Relaxed structures from a DFT study of an adlayer of EtCp on Al-terminated NiAl(100)

They can include metastable forms and reference structures, such as a clean host or a free molecule. Learned potentials proposed many of the starting structures, and made any amorphous part.

A slab (Al72C14H18Ni54), relaxed in rev-vdW-DF2 with the first 72 atoms held:
158
Lattice="12.2214 0 0 0 12.2214 0 0 0 30" pbc="T T F"
Al 2.037 0 6
Al 6.111 0 6
Al 10.184 0 6
Al 0 2.037 6
Al 4.074 2.037 6
Al 8.148 2.037 6
Al 2.037 4.074 6
Al 6.111 4.074 6
Al 10.184 4.074 6
Al 0 6.111 6
Al 4.074 6.111 6
Al 8.148 6.111 6
Al 2.037 8.148 6
Al 6.111 8.148 6
Al 10.184 8.148 6
Al 0 10.184 6
Al 4.074 10.184 6
Al 8.148 10.184 6
Ni 0 0 7.44
Ni 4.074 0 7.44
Ni 8.148 0 7.44
Ni 2.037 2.037 7.44
Ni 6.111 2.037 7.44
Ni 10.184 2.037 7.44
Ni 0 4.074 7.44
Ni 4.074 4.074 7.44
Ni 8.148 4.074 7.44
Ni 2.037 6.111 7.44
Ni 6.111 6.111 7.44
Ni 10.184 6.111 7.44
Ni 0 8.148 7.44
Ni 4.074 8.148 7.44
Ni 8.148 8.148 7.44
Ni 2.037 10.184 7.44
Ni 6.111 10.184 7.44
Ni 10.184 10.184 7.44
Al 2.037 0 8.881
Al 6.111 0 8.881
Al 10.184 0 8.881
Al 0 2.037 8.881
Al 4.074 2.037 8.881
Al 8.148 2.037 8.881
Al 2.037 4.074 8.881
Al 6.111 4.074 8.881
Al 10.184 4.074 8.881
Al 0 6.111 8.881
Al 4.074 6.111 8.881
Al 8.148 6.111 8.881
Al 2.037 8.148 8.881
Al 6.111 8.148 8.881
Al 10.184 8.148 8.881
Al 0 10.184 8.881
Al 4.074 10.184 8.881
Al 8.148 10.184 8.881
Ni 0 0 10.321
Ni 4.074 0 10.321
Ni 8.148 0 10.321
Ni 2.037 2.037 10.321
Ni 6.111 2.037 10.321
Ni 10.184 2.037 10.321
Ni 0 4.074 10.321
Ni 4.074 4.074 10.321
Ni 8.148 4.074 10.321
Ni 2.037 6.111 10.321
Ni 6.111 6.111 10.321
Ni 10.184 6.111 10.321
Ni 0 8.148 10.321
Ni 4.074 8.148 10.321
Ni 8.148 8.148 10.321
Ni 2.037 10.184 10.321
Ni 6.111 10.184 10.321
Ni 10.184 10.184 10.321
Al 0.006 2.036 11.792
Al 4.07 2.036 11.758
Al 8.165 2.043 11.751
Al 2.04 4.077 11.778
Al 6.117 4.086 11.755
Al 10.177 4.077 11.775
Al 4.066 6.108 11.777
Al 8.145 6.1 11.78
Al 12.216 6.103 11.756
Al 2.041 8.147 11.758
Al 6.104 8.147 11.792
Al 10.168 8.154 11.751
Al 4.07 10.187 11.778
Al 8.156 10.188 11.775
Al 12.215 10.196 11.755
Al 2.045 12.218 11.777
Al 6.116 12.213 11.756
Al 10.187 12.211 11.78
Ni 4.141 0.055 13.211
Ni 8.106 0.05 13.215
Ni 6.13 2.047 13.162
Ni 4.127 4.018 13.208
Ni 1.97 6.165 13.21
Ni 10.226 6.161 13.215
Ni 12.202 8.158 13.162
Ni 1.983 10.128 13.208
Ni 2.063 2.037 13.277
Ni 10.184 2.037 13.253
Ni 8.085 4.014 13.284
Ni 0.007 4.091 13.276
Ni 6.095 6.092 13.272
Ni 4.048 8.148 13.277
Ni 8.148 8.148 13.253
Ni 10.247 10.124 13.284
Ni 6.103 10.202 13.276
Ni 0.016 12.202 13.272
Al 0.014 2.033 14.637
Al 2.084 4.116 14.582
Al 10.159 4.106 14.55
Al 4.014 6.067 14.573
Al 8.169 6.092 14.571
Al 6.097 8.144 14.637
Al 4.027 10.227 14.582
Al 8.172 10.216 14.55
Al 2.096 12.178 14.573
Al 10.163 12.203 14.571
Al 6.112 0.004 14.68
Al 4.077 2.03 14.694
Al 8.149 2.011 14.656
Al 6.08 4.067 14.681
Al 12.22 6.114 14.679
Al 2.034 8.141 14.694
Al 10.183 8.122 14.656
Al 0.031 10.178 14.681
C 6.092 0.895 16.515
C 5.012 2.042 16.503
C 0.019 7.004 16.515
C 1.098 8.152 16.503
C 5.835 3.349 16.662
C 0.275 9.458 16.662
C 7.402 1.614 16.793
C 10.93 7.723 16.793
H 8.294 4.77 17.017
H 10.035 10.877 17.017
C 7.167 2.967 17.076
C 11.164 9.075 17.075
H 8.27 1.086 17.2
H 5.371 4.174 17.219
H 10.063 7.194 17.199
H 0.738 10.283 17.22
H 5.89 0.148 17.304
H 4.309 1.925 17.345
H 10.024 2.918 17.328
H 0.221 6.257 17.303
H 1.802 8.035 17.345
H 8.308 9.023 17.328
C 8.12 3.922 17.718
C 10.21 10.029 17.717
C 9.457 3.345 18.172
C 8.874 9.451 18.172
H 10.083 4.129 18.623
H 7.587 4.379 18.571
H 8.247 10.234 18.623
H 10.743 10.487 18.571
H 9.318 2.55 18.92
H 9.014 8.655 18.919

A slab (Al72C14H18Ni54), relaxed in rev-vdW-DF2 with the first 72 atoms held:
158
Lattice="12.2214 0 0 0 12.2214 0 0 0 30" pbc="T T F"
Al 2.037 0 6
Al 6.111 0 6
Al 10.184 0 6
Al 0 2.037 6
Al 4.074 2.037 6
Al 8.148 2.037 6
Al 2.037 4.074 6
Al 6.111 4.074 6
Al 10.184 4.074 6
Al 0 6.111 6
Al 4.074 6.111 6
Al 8.148 6.111 6
Al 2.037 8.148 6
Al 6.111 8.148 6
Al 10.184 8.148 6
Al 0 10.184 6
Al 4.074 10.184 6
Al 8.148 10.184 6
Ni 0 0 7.44
Ni 4.074 0 7.44
Ni 8.148 0 7.44
Ni 2.037 2.037 7.44
Ni 6.111 2.037 7.44
Ni 10.184 2.037 7.44
Ni 0 4.074 7.44
Ni 4.074 4.074 7.44
Ni 8.148 4.074 7.44
Ni 2.037 6.111 7.44
Ni 6.111 6.111 7.44
Ni 10.184 6.111 7.44
Ni 0 8.148 7.44
Ni 4.074 8.148 7.44
Ni 8.148 8.148 7.44
Ni 2.037 10.184 7.44
Ni 6.111 10.184 7.44
Ni 10.184 10.184 7.44
Al 2.037 0 8.881
Al 6.111 0 8.881
Al 10.184 0 8.881
Al 0 2.037 8.881
Al 4.074 2.037 8.881
Al 8.148 2.037 8.881
Al 2.037 4.074 8.881
Al 6.111 4.074 8.881
Al 10.184 4.074 8.881
Al 0 6.111 8.881
Al 4.074 6.111 8.881
Al 8.148 6.111 8.881
Al 2.037 8.148 8.881
Al 6.111 8.148 8.881
Al 10.184 8.148 8.881
Al 0 10.184 8.881
Al 4.074 10.184 8.881
Al 8.148 10.184 8.881
Ni 0 0 10.321
Ni 4.074 0 10.321
Ni 8.148 0 10.321
Ni 2.037 2.037 10.321
Ni 6.111 2.037 10.321
Ni 10.184 2.037 10.321
Ni 0 4.074 10.321
Ni 4.074 4.074 10.321
Ni 8.148 4.074 10.321
Ni 2.037 6.111 10.321
Ni 6.111 6.111 10.321
Ni 10.184 6.111 10.321
Ni 0 8.148 10.321
Ni 4.074 8.148 10.321
Ni 8.148 8.148 10.321
Ni 2.037 10.184 10.321
Ni 6.111 10.184 10.321
Ni 10.184 10.184 10.321
Al 2.029 0.018 11.762
Al 10.188 0.009 11.758
Al 0.002 2.02 11.758
Al 4.069 2.037 11.773
Al 8.15 2.043 11.768
Al 2.054 4.071 11.769
Al 6.119 4.062 11.782
Al 10.18 4.071 11.777
Al 0.005 6.123 11.782
Al 4.071 6.114 11.774
Al 8.165 6.114 11.772
Al 2.038 8.143 11.766
Al 10.177 8.146 11.773
Al 6.113 8.165 11.762
Al 4.079 10.177 11.758
Al 8.138 10.165 11.765
Al 12.211 10.187 11.762
Al 6.101 12.218 11.764
Ni 2.014 10.2 13.134
Ni 8.127 12.206 13.136
Ni 10.221 2.044 13.232
Ni 0.016 4.054 13.158
Ni 4.106 4.103 13.248
Ni 6.127 6.128 13.159
Ni 4.11 8.142 13.226
Ni 10.194 10.217 13.19
Ni 4.084 12.191 13.194
Ni 12.199 0.004 13.29
Ni 1.972 2.043 13.288
Ni 6.127 2.026 13.285
Ni 8.15 4.07 13.279
Ni 2.036 6.115 13.264
Ni 10.219 6.08 13.257
Ni 8.075 8.14 13.299
Ni 0.012 8.16 13.289
Ni 6.09 10.177 13.3
Al 4.049 2.019 14.544
Al 10.156 8.168 14.535
Al 8.185 1.986 14.595
Al 2.054 4.082 14.629
Al 8.159 6.103 14.635
Al 2.075 8.196 14.59
Al 0.005 10.194 14.634
Al 4.006 10.185 14.605
Al 8.168 10.219 14.592
Al 2.055 12.189 14.583
Al 6.115 12.215 14.633
Al 10.12 12.219 14.609
Al 12.196 2.038 14.67
Al 6.112 4.071 14.679
Al 10.186 4.066 14.689
Al 0.01 6.116 14.686
Al 4.066 6.12 14.68
Al 6.075 8.146 14.69
C 11.132 4.068 16.504
C 6.077 4.962 16.507
C 0.014 5.2 16.503
C 5.003 6.116 16.494
C 11.929 2.757 16.681
C 1.331 4.443 16.697
C 5.833 7.42 16.655
C 7.391 5.675 16.781
C 1.057 3.094 17.011
H 8.266 8.855 17.026
H 2.206 4.937 17.138
C 7.169 7.027 17.058
H 11.464 1.909 17.201
H 8.263 5.14 17.171
H 10.023 7.01 17.204
H 5.377 8.238 17.23
H 1.859 1.124 17.288
H 5.877 4.22 17.301
H 12.086 5.911 17.335
H 4.306 6.006 17.344
H 3.064 2.425 17.356
H 10.434 4.202 17.351
C 2.031 2.156 17.645
C 8.13 7.977 17.696
C 9.489 7.405 18.084
H 10.123 8.184 18.532
H 7.619 8.392 18.585
H 9.39 6.583 18.809
C 1.897 2.199 19.177
H 0.885 1.906 19.492
H 2.615 1.506 19.638
H 2.096 3.209 19.562

A slab (Al72C14H18Ni54), relaxed in rev-vdW-DF2 with the first 72 atoms held:
158
Lattice="12.2214 0 0 0 12.2214 0 0 0 30" pbc="T T F"
Al 2.037 0 6
Al 6.111 0 6
Al 10.184 0 6
Al 0 2.037 6
Al 4.074 2.037 6
Al 8.148 2.037 6
Al 2.037 4.074 6
Al 6.111 4.074 6
Al 10.184 4.074 6
Al 0 6.111 6
Al 4.074 6.111 6
Al 8.148 6.111 6
Al 2.037 8.148 6
Al 6.111 8.148 6
Al 10.184 8.148 6
Al 0 10.184 6
Al 4.074 10.184 6
Al 8.148 10.184 6
Ni 0 0 7.44
Ni 4.074 0 7.44
Ni 8.148 0 7.44
Ni 2.037 2.037 7.44
Ni 6.111 2.037 7.44
Ni 10.184 2.037 7.44
Ni 0 4.074 7.44
Ni 4.074 4.074 7.44
Ni 8.148 4.074 7.44
Ni 2.037 6.111 7.44
Ni 6.111 6.111 7.44
Ni 10.184 6.111 7.44
Ni 0 8.148 7.44
Ni 4.074 8.148 7.44
Ni 8.148 8.148 7.44
Ni 2.037 10.184 7.44
Ni 6.111 10.184 7.44
Ni 10.184 10.184 7.44
Al 2.037 0 8.881
Al 6.111 0 8.881
Al 10.184 0 8.881
Al 0 2.037 8.881
Al 4.074 2.037 8.881
Al 8.148 2.037 8.881
Al 2.037 4.074 8.881
Al 6.111 4.074 8.881
Al 10.184 4.074 8.881
Al 0 6.111 8.881
Al 4.074 6.111 8.881
Al 8.148 6.111 8.881
Al 2.037 8.148 8.881
Al 6.111 8.148 8.881
Al 10.184 8.148 8.881
Al 0 10.184 8.881
Al 4.074 10.184 8.881
Al 8.148 10.184 8.881
Ni 0 0 10.321
Ni 4.074 0 10.321
Ni 8.148 0 10.321
Ni 2.037 2.037 10.321
Ni 6.111 2.037 10.321
Ni 10.184 2.037 10.321
Ni 0 4.074 10.321
Ni 4.074 4.074 10.321
Ni 8.148 4.074 10.321
Ni 2.037 6.111 10.321
Ni 6.111 6.111 10.321
Ni 10.184 6.111 10.321
Ni 0 8.148 10.321
Ni 4.074 8.148 10.321
Ni 8.148 8.148 10.321
Ni 2.037 10.184 10.321
Ni 6.111 10.184 10.321
Ni 10.184 10.184 10.321
Al 10.187 0.011 11.774
Al 4.078 2.046 11.76
Al 8.141 2.034 11.782
Al 12.209 2.035 11.771
Al 2.042 4.085 11.755
Al 6.096 4.064 11.759
Al 10.186 4.08 11.782
Al 4.057 6.1 11.758
Al 8.149 6.118 11.754
Al 12.214 6.117 11.783
Al 2.029 8.148 11.783
Al 10.188 8.138 11.761
Al 6.121 8.153 11.754
Al 0.024 10.178 11.768
Al 4.083 10.192 11.78
Al 8.151 10.18 11.762
Al 2.039 12.213 11.776
Al 6.111 12.219 11.775
Ni 6.099 6.109 13.118
Ni 0.01 0.006 13.227
Ni 4.051 0.04 13.234
Ni 2.051 2.058 13.157
Ni 6.057 2.058 13.246
Ni 0.025 4.043 13.226
Ni 8.138 4.091 13.208
Ni 4.102 8.149 13.208
Ni 6.167 10.142 13.244
Ni 10.198 10.162 13.15
Ni 8.17 12.181 13.226
Ni 10.176 2.049 13.316
Ni 4.04 4.049 13.322
Ni 2.043 6.077 13.252
Ni 10.131 6.154 13.255
Ni 8.168 8.166 13.252
Ni 12.177 8.172 13.302
Ni 2.071 10.195 13.316
Al 8.097 2.029 14.597
Al 6.121 4.114 14.592
Al 10.176 4.114 14.614
Al 4.109 6.127 14.577
Al 8.077 6.117 14.608
Al 12.195 6.087 14.578
Al 2.051 8.123 14.572
Al 6.122 8.094 14.616
Al 4.144 10.198 14.61
Al 12.209 10.22 14.627
Al 6.118 12.214 14.575
Al 10.183 12.208 14.644
Al 2.034 0.011 14.682
Al 0.007 2.022 14.655
Al 4.064 2.016 14.692
Al 2.001 4.062 14.652
Al 10.16 8.157 14.694
Al 8.152 10.19 14.699
C 2.045 0.931 16.499
C 0.865 1.976 16.51
C 9.092 10.187 16.503
C 10.149 11.355 16.495
C 3.333 1.794 16.651
C 9.943 8.893 16.656
C 1.538 3.294 16.82
C 11.468 10.67 16.786
H 4.662 4.318 17.024
H 0.261 7.557 16.999
C 2.899 3.119 17.072
C 11.276 9.315 17.058
H 4.151 1.358 17.242
H 0.977 4.154 17.196
H 9.503 8.079 17.249
H 0.113 11.223 17.16
H 0.104 1.744 17.276
H 2.735 5.965 17.328
H 1.906 9.48 17.34
H 9.933 12.118 17.264
H 1.959 0.237 17.355
H 8.397 10.294 17.354
C 3.816 4.107 17.715
C 0.042 8.393 17.7
C 3.182 5.417 18.174
C 1.343 9.032 18.177
H 11.741 7.909 18.546
H 4.288 3.589 18.571
H 3.939 6.074 18.626
H 1.995 8.281 18.645
H 2.391 5.24 18.919
H 1.152 9.825 18.915

A slab (Al72C21H27Ni54), relaxed in rev-vdW-DF2 with the first 72 atoms held:
174
Lattice="12.2214 0 0 0 12.2214 0 0 0 30" pbc="T T F"
Al 2.037 0 6
Al 6.111 0 6
Al 10.184 0 6
Al 0 2.037 6
Al 4.074 2.037 6
Al 8.148 2.037 6
Al 2.037 4.074 6
Al 6.111 4.074 6
Al 10.184 4.074 6
Al 0 6.111 6
Al 4.074 6.111 6
Al 8.148 6.111 6
Al 2.037 8.148 6
Al 6.111 8.148 6
Al 10.184 8.148 6
Al 0 10.184 6
Al 4.074 10.184 6
Al 8.148 10.184 6
Ni 0 0 7.44
Ni 4.074 0 7.44
Ni 8.148 0 7.44
Ni 2.037 2.037 7.44
Ni 6.111 2.037 7.44
Ni 10.184 2.037 7.44
Ni 0 4.074 7.44
Ni 4.074 4.074 7.44
Ni 8.148 4.074 7.44
Ni 2.037 6.111 7.44
Ni 6.111 6.111 7.44
Ni 10.184 6.111 7.44
Ni 0 8.148 7.44
Ni 4.074 8.148 7.44
Ni 8.148 8.148 7.44
Ni 2.037 10.184 7.44
Ni 6.111 10.184 7.44
Ni 10.184 10.184 7.44
Al 2.037 0 8.881
Al 6.111 0 8.881
Al 10.184 0 8.881
Al 0 2.037 8.881
Al 4.074 2.037 8.881
Al 8.148 2.037 8.881
Al 2.037 4.074 8.881
Al 6.111 4.074 8.881
Al 10.184 4.074 8.881
Al 0 6.111 8.881
Al 4.074 6.111 8.881
Al 8.148 6.111 8.881
Al 2.037 8.148 8.881
Al 6.111 8.148 8.881
Al 10.184 8.148 8.881
Al 0 10.184 8.881
Al 4.074 10.184 8.881
Al 8.148 10.184 8.881
Ni 0 0 10.321
Ni 4.074 0 10.321
Ni 8.148 0 10.321
Ni 2.037 2.037 10.321
Ni 6.111 2.037 10.321
Ni 10.184 2.037 10.321
Ni 0 4.074 10.321
Ni 4.074 4.074 10.321
Ni 8.148 4.074 10.321
Ni 2.037 6.111 10.321
Ni 6.111 6.111 10.321
Ni 10.184 6.111 10.321
Ni 0 8.148 10.321
Ni 4.074 8.148 10.321
Ni 8.148 8.148 10.321
Ni 2.037 10.184 10.321
Ni 6.111 10.184 10.321
Ni 10.184 10.184 10.321
Al 8.144 6.126 11.749
Al 8.133 10.189 11.749
Al 6.104 0.004 11.774
Al 10.177 0.008 11.764
Al 4.087 2.028 11.767
Al 8.137 2.025 11.78
Al 12.218 2.034 11.76
Al 2.045 4.071 11.758
Al 6.094 4.079 11.756
Al 10.189 4.076 11.768
Al 0.007 6.119 11.752
Al 4.094 6.101 11.753
Al 2.033 8.146 11.761
Al 6.115 8.138 11.76
Al 10.185 8.148 11.751
Al 0.009 10.191 11.758
Al 4.069 10.198 11.766
Al 2.037 12.2 11.752
Ni 2.057 2.023 13.14
Ni 8.126 4.095 13.141
Ni 4.06 8.151 13.147
Ni 10.164 10.187 13.14
Ni 10.17 2.046 13.24
Ni 0.026 4.071 13.218
Ni 2.074 6.075 13.199
Ni 10.168 6.126 13.204
Ni 8.164 8.156 13.245
Ni 12.219 8.2 13.189
Ni 6.121 10.171 13.207
Ni 12.216 12.206 13.21
Ni 4.018 0.012 13.279
Ni 6.101 2.078 13.253
Ni 4.057 4.051 13.256
Ni 6.158 6.083 13.266
Ni 2.03 10.165 13.303
Ni 8.166 12.2 13.298
Al 6.091 0.001 14.547
Al 0.016 6.144 14.524
Al 4.093 6.132 14.546
Al 1.988 0.021 14.606
Al 12.217 2.035 14.6
Al 6.111 4.079 14.643
Al 10.216 4.101 14.636
Al 8.184 6.12 14.632
Al 2.036 8.089 14.607
Al 6.082 8.143 14.57
Al 10.225 8.144 14.616
Al 4.096 10.148 14.585
Al 8.151 10.154 14.616
Al 4.065 2.04 14.682
Al 8.153 2.059 14.658
Al 2.022 4.078 14.679
Al 12.211 10.185 14.664
Al 10.208 12.208 14.654
C 0.801 2.115 16.477
C 8.209 2.99 16.481
C 1.995 3.14 16.484
C 9.302 4.123 16.453
C 10.309 8.956 16.493
C 11.295 10.18 16.478
C 3.27 2.253 16.62
C 8.499 5.434 16.634
C 10.368 11.438 16.603
C 6.9 3.729 16.742
C 1.438 0.795 16.806
C 8.988 9.549 16.85
H 7.51 0.188 16.951
C 2.802 0.925 17.026
C 7.168 5.079 17.047
H 6.064 6.899 16.983
C 9.058 10.919 17.033
H 4.526 11.893 16.963
H 0.865 12.15 17.145
H 0.015 2.37 17.211
H 6.046 3.212 17.19
H 8.981 6.269 17.161
H 10.607 8.175 17.214
H 8.142 8.943 17.185
H 10.748 0.023 17.251
H 8.405 2.277 17.299
H 4.06 2.66 17.269
H 1.91 3.828 17.344
H 10.017 3.996 17.287
H 4.305 5.101 17.302
H 11.983 10.119 17.341
H 2.557 10.305 17.333
C 6.232 6.051 17.689
C 8.005 11.752 17.698
C 3.699 12.139 17.665
H 6.337 10.342 17.777
C 4.886 5.502 18.149
C 3.031 10.859 18.159
H 8.525 0.226 18.381
H 4.199 0.436 18.505
H 6.774 6.505 18.539
C 6.949 10.955 18.46
H 4.282 6.297 18.609
H 3.773 10.188 18.618
H 5.009 4.694 18.886
H 2.256 11.076 18.91
H 6.271 11.63 18.999
H 7.416 10.283 19.196

A slab (Al72C21H27Ni54), relaxed in rev-vdW-DF2 with the first 72 atoms held:
174
Lattice="12.2214 0 0 0 12.2214 0 0 0 30" pbc="T T F"
Al 2.037 0 6
Al 6.111 0 6
Al 10.184 0 6
Al 0 2.037 6
Al 4.074 2.037 6
Al 8.148 2.037 6
Al 2.037 4.074 6
Al 6.111 4.074 6
Al 10.184 4.074 6
Al 0 6.111 6
Al 4.074 6.111 6
Al 8.148 6.111 6
Al 2.037 8.148 6
Al 6.111 8.148 6
Al 10.184 8.148 6
Al 0 10.184 6
Al 4.074 10.184 6
Al 8.148 10.184 6
Ni 0 0 7.44
Ni 4.074 0 7.44
Ni 8.148 0 7.44
Ni 2.037 2.037 7.44
Ni 6.111 2.037 7.44
Ni 10.184 2.037 7.44
Ni 0 4.074 7.44
Ni 4.074 4.074 7.44
Ni 8.148 4.074 7.44
Ni 2.037 6.111 7.44
Ni 6.111 6.111 7.44
Ni 10.184 6.111 7.44
Ni 0 8.148 7.44
Ni 4.074 8.148 7.44
Ni 8.148 8.148 7.44
Ni 2.037 10.184 7.44
Ni 6.111 10.184 7.44
Ni 10.184 10.184 7.44
Al 2.037 0 8.881
Al 6.111 0 8.881
Al 10.184 0 8.881
Al 0 2.037 8.881
Al 4.074 2.037 8.881
Al 8.148 2.037 8.881
Al 2.037 4.074 8.881
Al 6.111 4.074 8.881
Al 10.184 4.074 8.881
Al 0 6.111 8.881
Al 4.074 6.111 8.881
Al 8.148 6.111 8.881
Al 2.037 8.148 8.881
Al 6.111 8.148 8.881
Al 10.184 8.148 8.881
Al 0 10.184 8.881
Al 4.074 10.184 8.881
Al 8.148 10.184 8.881
Ni 0 0 10.321
Ni 4.074 0 10.321
Ni 8.148 0 10.321
Ni 2.037 2.037 10.321
Ni 6.111 2.037 10.321
Ni 10.184 2.037 10.321
Ni 0 4.074 10.321
Ni 4.074 4.074 10.321
Ni 8.148 4.074 10.321
Ni 2.037 6.111 10.321
Ni 6.111 6.111 10.321
Ni 10.184 6.111 10.321
Ni 0 8.148 10.321
Ni 4.074 8.148 10.321
Ni 8.148 8.148 10.321
Ni 2.037 10.184 10.321
Ni 6.111 10.184 10.321
Ni 10.184 10.184 10.321
Al 10.198 4.074 11.746
Al 4.074 10.198 11.746
Al 12.219 10.17 11.746
Al 10.17 12.219 11.746
Al 4.07 2.044 11.778
Al 8.148 2.037 11.753
Al 12.219 2.034 11.754
Al 2.044 4.071 11.778
Al 6.109 4.084 11.758
Al 4.084 6.109 11.758
Al 8.149 6.121 11.757
Al 12.219 6.103 11.774
Al 2.037 8.148 11.753
Al 6.121 8.149 11.757
Al 10.184 8.144 11.777
Al 8.144 10.183 11.777
Al 2.034 12.219 11.754
Al 6.102 12.219 11.774
Ni 8.164 4.088 13.137
Ni 4.088 8.164 13.138
Ni 12.202 12.202 13.137
Ni 1.996 1.996 13.22
Ni 10.186 2.03 13.214
Ni 6.139 2.085 13.208
Ni 2.086 6.139 13.209
Ni 6.113 6.113 13.232
Ni 2.03 10.185 13.216
Ni 10.222 10.223 13.249
Ni 8.164 0.041 13.25
Ni 12.207 4.011 13.255
Ni 4.122 4.123 13.266
Ni 10.147 6.066 13.269
Ni 8.112 8.112 13.265
Ni 0.042 8.163 13.251
Ni 6.066 10.147 13.269
Ni 4.011 12.207 13.255
Al 6.084 0.027 14.537
Al 0.027 6.083 14.537
Al 10.193 8.147 14.542
Al 8.146 10.193 14.543
Al 10.194 0.021 14.619
Al 4.067 2.054 14.575
Al 8.143 2.057 14.636
Al 10.168 4.036 14.606
Al 2.054 4.067 14.575
Al 2.058 8.144 14.637
Al 0.02 10.195 14.617
Al 4.037 10.168 14.608
Al 12.217 2.006 14.663
Al 6.134 4.078 14.674
Al 4.078 6.134 14.674
Al 8.125 6.088 14.663
Al 6.089 8.124 14.662
Al 2.005 12.218 14.662
C 12.201 1.099 16.492
C 8.129 2.897 16.493
C 7.074 4.069 16.489
C 4.071 7.074 16.489
C 2.901 8.131 16.494
C 1.102 12.206 16.494
C 7.933 5.36 16.634
C 5.363 7.929 16.635
C 10.885 0.314 16.664
C 0.328 10.89 16.678
C 9.452 3.582 16.773
C 3.59 9.454 16.771
H 10.494 6.677 16.929
H 6.687 10.487 16.93
C 9.265 4.939 17.032
C 4.947 9.262 17.033
C 11.199 11.187 16.987
H 10.325 3.038 17.144
H 0.797 10.017 17.149
H 3.049 10.327 17.146
H 10.019 0.777 17.155
H 7.508 6.167 17.245
H 6.171 7.502 17.242
H 9.216 10.416 17.247
H 1.81 0.141 17.328
H 0.127 1.803 17.332
H 7.908 2.144 17.272
H 6.376 3.972 17.339
H 3.972 6.375 17.339
H 2.149 7.913 17.275
H 10.493 9.19 17.314
H 12.11 4.756 17.353
H 4.772 12.108 17.357
C 10.242 10.225 17.612
C 10.255 5.87 17.658
C 5.88 10.248 17.659
C 11.546 5.237 18.169
C 5.251 11.541 18.172
H 9.729 6.391 18.48
H 6.401 9.72 18.48
H 12.202 6.001 18.613
H 6.017 12.193 18.617
H 11.342 4.474 18.936
H 4.488 11.338 18.938
C 10.274 10.345 19.145
H 11.279 10.13 19.537
H 9.993 11.358 19.467
H 9.569 9.632 19.597
